Simulation summary

Mo2C(010) (Pbcn)/Cu(110) (Fm-3m), fit 2 was studied in r²SCAN+rVV10, where its work of separation equals 3.47 J m-2, its shortest nearest-neighbor distance across the interface equals 1.92 Å and its Φ(Mo2C) − Φ(Cu) equals -0.163 eV. the RbBr(110) (Fm-3m)/GaAs(110) (F-43m) interface was studied in r²SCAN+rVV10 with HSE06 band edges, where its valence band offset ΔEv (positive if lower in GaAs) equals -3.41 eV and its conduction band offset ΔEc (positive if lower in GaAs) equals 0.644 eV. Within r²SCAN+rVV10 with HSE06 band edges, the KI(100) (Fm-3m)/CuInSe2(110) (I-42d) interface, fit 2 is found to have a valence band offset ΔEv (positive if lower in CuInSe2) of -1.46 eV and a conduction band offset ΔEc (positive if lower in CuInSe2) of 2.51 eV. CaAl4O7(100) (C2/c)/K2Pt(111) (Fm-3m) was studied in r²SCAN+rVV10, where its work of separation equals 0.808 J m-2, its shortest nearest-neighbor distance across the interface equals 2.56 Å and its interface dipole barrier equals 0.862 eV.